First-principles data

## CsRbBi2 [P21/c]
HSE06 results
calculated least direct gap: 0.71 eV
calculated band gap with spin-orbit coupling: 0.46 eV

## Al16SiAs15 [I-43m]
r2SCAN results
formation energy: -0.55 eV/atom

## TlCoTe2 [P-3m1], (01-12) surface
r2SCAN results
surface energy: 0.29 J/m2

## PtS2 [P-3m1], carriers: electrons
a thermal average over PBEsol's bands (fitted to HSE06's, with spin-orbit coupling) results
electrons' conductivity mass on HSE06's bands: 0.373 mₑ